{"formula": "orthorhombic Mg₂SnO₄ (magnesium orthostannate)", "sg": "Pbam", "xc": "G0W0 with spin-orbit coupling", "calculated bandgap energy [eV]": 5.7}
{"formula": "rhombohedral KAl₇Si₂F₃₀", "sg": "R-3", "xc": "HSE06 hybrid DFT", "calculated bandgap energy [eV]": 9.4}
{"formula": "orthorhombic MnFe₆Al", "sg": "Cmmm", "xc": "r2SCAN meta-GGA", "calculated bandgap energy [eV]": 0.0}
{"formula": "monoclinic ordered ThTe₁.₅Se₀.₅", "sg": "P2₁/m", "case": "(100) surface plane", "xc": "r²SCAN+rVV10", "ionization energy [eV]": 5.6}
{"formula": "monoclinic TlV₄Se₆S₂", "sg": "Cm", "xc": "r2SCAN meta-GGA", "volumetric mass density [g/cc]": 4.87, "energy relative to competing phases [meV/atom]": 25, "atomization energy per atom [eV per atom]": 4.11, "N(EF) [per eV per atom]": 0.10}
{"formula": "hexagonal Zr (zirconium)", "sg": "P6₃/mmc", "xc": "DFT (PBEsol)", "enthalpy of formation [eV per atom]": 0.0}
{"formula": "tetragonal TlCuIn₂S₄", "sg": "I-42m", "xc": "DFT (PBEsol)", "average volume per atom [A^3/atom]": 25}
{"formula": "HgSi6O12", "sg": "Cmc21", "xc": "r2SCAN meta-GGA", "average volume per atom [A^3/atom]": 16}